First-principles data

| Crystal | Space group | Theory | Energy of formation [eV per atom] |
|---|---|---|---|
| NaZnCl3 | C2/c, #15 | r2SCAN+rVV10 | -1.69 |
| C17H13BrO2Se | P-1 | r2SCAN+rVV10 | -0.03 |
| Ni2Cu3Zn4 | C2/m, #12 | DFT-r2SCAN | -0.14 |
| FeCl2F2 | Cmmm, #65 | r2SCAN+U+rVV10 | -1.49 |
| AgScTe2 | R-3m, #166 | r2SCAN+rVV10 | -0.87 |
| BaCaI4 | P2/m, #10 | r2SCAN+rVV10 | -1.90 |
| Fr3Cm(PO4)2 | P-3m1, #164 | DFT-r2SCAN | -2.67 |
| BiNpCl2F6 | Pmmn | r2SCAN+rVV10 | -2.78 |